First-principles data

According to HSE06, Ca2GaAl2 [C2/m, #12] (remark: doubtful: it includes the strain energy of another functional's geometry) has an E_f of -0.35 eV/atom.

At the HSE06 level, K2MoOF5 [I4mm, #107] shows a D_calc of 3.002 g cm⁻³, an average nearest-neighbour interatomic distance of 2.104 Å, a cell length a of 6.046 Å, a lattice parameter c of 8.630 Å and a mean bond length at the K site for 12-fold coordination of 3.048 Å.

According to GAM, a thin film exposing the (110) face of CaZnIn4 (about 13 Å thick (on the ordered crystal's own axes)) has a work function φ of 3.49 eV.

At the HSE06 level, a (10-10)-oriented Mg4AuZn3 surface [R-3m, #166] (4.0 Å film) shows a work function φ of 3.50 eV.

At the SG4 level, a neutral zinc-on-silver antisite defect (Zn_Ag) in AgZn4 [C2/m, #12] (30-atom cell, Zn-rich) (remark: doubtful: it includes the strain energy of another functional's geometry) shows an E_f of 0.29 eV.

At the r2SCAN level, substitutional aluminum on the mercury site (Al_Hg) (site 2 of 4) in Hg8STe7 [Fmm2, #42] (1 in 16) (remark: doubtful) shows a ΔE_sub of -0.48 eV.

According to r2SCAN, a (11-20)-oriented SrPdSb surface [P-6m2, #187] (4.5 Å film) has a work function φ of 4.11 eV.

At the mBEEF level, Ta2Ti2Cu3 [P3m1, #156] shows an electronic DOS in a window of about ±0.4 eV centered on the Fermi energy of 1.001 states/eV per atom.

At the WC level, substitutional aluminum on the copper site (Al_Cu) (site 1 of 2) in tetragonal Cu3AsS4 (1 in 12) (remark: doubtful: it includes the strain energy of another functional's geometry) shows a ΔE_sub of -1.57 eV.

At the GAM level, substitutional niobium on the titanium site (Nb_Ti) (site 2 of 2) in Ti2MoAl5 [P4/mmm, #123] (1 in 8) shows an electronic DOS in a window of about ±0.4 eV centered on the Fermi energy of 0.725 states/eV per atom.

According to MACE-MPA-0 (machine-learned potential), CaCu5-type YCo5 has an E_f of -0.10 eV/atom.

At the r2SCAN level, a (100)-oriented TaW4 surface [I4/m, #87] (17.8 Å film) shows a work function φ of 4.37 eV.

According to r2SCAN, a (110)-oriented CuPtSb surface [Cmce, #64] (9.8 Å film) has a work function φ of 4.59 eV.

At the PET-OMAD-S (machine-learned potential) level, substitutional arsenic on the antimony site (As_Sb) (site 1 of 2) in Sc8SnSb5 [I-4, #82] (1 in 10) shows a ΔE_sub of -0.53 eV.

According to MS-B86bl, substitutional aluminum on the silicon site (Al_Si) (site 5 of 5) in TiW4Si10 [I4/mmm, #139] (5% Al) has an electronic DOS in a window of about ±0.4 eV centered on the Fermi energy of 0.226 states/eV per atom.

At the TASK level, a (100)-oriented Zr2TiGeO8 surface [Cmmm, #65] (9.9 Å film) shows an E_vac − E_VBM of 7.78 eV.